formula  case  theory  remark  initial-state In 1s binding-energy shift (relative to its element's mean in the defect-free film) [eV]  initial-state In 1s binding-energy shift (relative to the same atom without the defect) [eV]
a-InGaZnO (In:Ga:Zn = 3:2:1)  In atom (bonded to 6 O; 2.60 Å from the defect) at interstitial H (charge -1; as a hydroxyl; nearest metals In at 2.6 Å, In at 2.6 Å, Ga at 2.7 Å, In at 2.7 Å and Ga at 3.0 Å)  r2SCAN meta-GGA  not checked against measurements; a learned potential made the glass; it may ionize in a larger cell; metals trap two of the electrons, and in HSE06 such forms are almost never as stable as charge +1; without the cell's charged background, about 0.2 eV higher per unit of positive charge; with the core hole its sign may differ  -0.23  0.04
amorphous In-Ga oxide (In:Ga = 2:1)  In atom (bonded to 5 O; 3.84 Å from the defect) at an O vacancy (charge 0; the missing O was bonded to 2 In and 2 Ga; nearest metals Ga at 1.6 Å, In at 2.1 Å, Ga at 2.2 Å, In at 2.4 Å and Ga at 3.4 Å)  r2SCAN meta-GGA  not checked against measurements; a learned potential made the glass; the structure isn't a minimum in HSE06; with the core hole its sign may differ  0.12  -0.03
amorphous ternary oxide containing indium and zinc in a mole ratio of 5 to 1  In atom (neighbours O at 2.09, 2.15, 2.21, 2.24, 2.26 and 2.45 Å; nearest metal In at 3.15 Å; 2.52 Å from the defect) at an O vacancy (charge +2; the missing O was bonded to 3 In; nearest metals In at 2.3 Å, In at 2.5 Å, In at 3.2 Å, In at 3.6 Å and In at 3.7 Å)  r2SCAN meta-GGA  not checked against measurements; a learned potential made the glass; includes a lasting rearrangement of the glass; without the cell's charged background, about 0.2 eV higher per unit of positive charge; with the core hole its sign may differ  0.38  0.53
amorphous ternary oxide containing indium and gallium in a mole ratio of 1 to 2  In atom (bonded to 6 O; 3.13 Å from the defect) at interstitial H (charge -1; as a hydroxyl; nearest metals Ga at 2.5 Å, Ga at 2.6 Å, In at 2.9 Å, In at 3.1 Å and Ga at 3.3 Å)  r2SCAN meta-GGA  not checked against measurements; a learned potential made the glass; it may ionize in a larger cell; metals trap two of the electrons, and in HSE06 such forms are almost never as stable as charge +1; without the cell's charged background, about 0.2 eV higher per unit of positive charge; with the core hole its sign may differ  0.00  0.17
amorphous In2O3  In atom (neighbours O at 2.10, 2.19, 2.20 and 2.39 Å; H at 1.75 Å; nearest metal In at 3.41 Å; 1.75 Å from the defect) at an O vacancy with one H 2.8 Å away (charge -1; as H on metal; the missing O was bonded to 4 In; the metals nearest to the vacant site are In at 1.8 Å, In at 2.1 Å, In at 2.1 Å, In at 2.6 Å and In at 3.7 Å)  r2SCAN meta-GGA  not checked against measurements; a learned potential made the glass; it may ionize in a larger cell; metals trap two of the electrons, and in HSE06 such forms are almost never as stable as charge +1; without the cell's charged background, about 0.2 eV higher per unit of positive charge; with the core hole its sign may differ  0.15  -0.16
amorphous ternary oxide containing indium and zinc in a mole ratio of 2 to 1  In atom (bonded to 5 O; 1.95 Å from the defect) at an O vacancy (charge +2; the missing O was bonded to 3 In; nearest metals In at 1.9 Å, In at 2.2 Å, In at 2.5 Å, In at 3.0 Å and In at 3.2 Å)  r2SCAN meta-GGA  not checked against measurements; a learned potential made the glass; without the cell's charged background, about 0.2 eV higher per unit of positive charge; with the core hole its sign may differ  0.38  0.27
a-InGaZnO (In:Ga:Zn = 2:3:1)  In atom (bonded to 5 O; 2.53 Å from the defect) at an O vacancy (charge +2; the missing O was bonded to 2 Ga and 1 Zn; nearest metals Zn at 2.2 Å, In at 2.5 Å, Ga at 2.7 Å, Ga at 3.0 Å and Zn at 3.2 Å)  r2SCAN meta-GGA  not checked against measurements; a learned potential made the glass; without the cell's charged background, about 0.2 eV higher per unit of positive charge; with the core hole its sign may differ  0.06  -0.16
amorphous ternary oxide containing indium and gallium in a mole ratio of 3 to 1  In atom (bonded to 5 O; 2.69 Å from the defect) at interstitial H (charge +1; as a hydroxyl; nearest metals Ga at 2.4 Å, In at 2.6 Å, In at 2.7 Å, In at 3.4 Å and In at 3.6 Å)  r2SCAN meta-GGA  not checked against measurements; a learned potential made the glass; without the cell's charged background, about 0.2 eV higher per unit of positive charge; with the core hole its sign may differ  0.55  0.52
amorphous In-Ga-Zn oxide (In:Ga:Zn = 10:1:1)  In atom (bonded to 6 O; 3.80 Å from the defect) at an O vacancy holding one H (charge +1; as H on metal; the missing O was bonded to 4 In; nearest metals In at 2.1 Å, In at 2.1 Å, In at 2.5 Å, In at 2.9 Å and Zn at 3.7 Å)  r2SCAN meta-GGA  not checked against measurements; a learned potential made the glass; without the cell's charged background, about 0.2 eV higher per unit of positive charge; with the core hole its sign may differ  -0.06  0.07